Simulation summary

Crystal	Symmetry	Method	Ratio of absorption cross-section to particle volume for a small sphere suspended in water at wavelengths of 400 to 700 nm [μm²/μm³]	Ratio of absorption cross-section to particle volume for a small sphere suspended in water at wavelengths of 700 to 1350 nm [μm²/μm³]
orthorhombic Fe3Co	Cmmm	r2SCAN	15	5.3
tetragonal La5Cu4P4O4Cl2	I4/mmm	r2SCAN	11	4.5
BaLa2Ag2Sn2	R-3m	r2SCAN	14	2.6
Ta2Ru5P	Pbam	r2SCAN	6.1	3.3
tetragonal Ru2HfSi	P4/mmm	r2SCAN	7.8	3.5
hexagonal BaCu2	P6/mmm	r2SCAN	22	7.6
tetragonal La2Pt4AgGa3	P-4m2	r2SCAN	20	6.0
CaLaMgAg	F-43m	r2SCAN	30	8.9